Calculated properties

Within optPBE-vdW, CuLiNa₁₀As₄ (P2/m) (remark: doubtful: it includes the strain energy of another functional's geometry) is found to have a ΔH_mix relative to Na₅CuAs₂ (R3̄m) and Na₅LiAs₂ (R3̄m) of 1.258 meV per atom.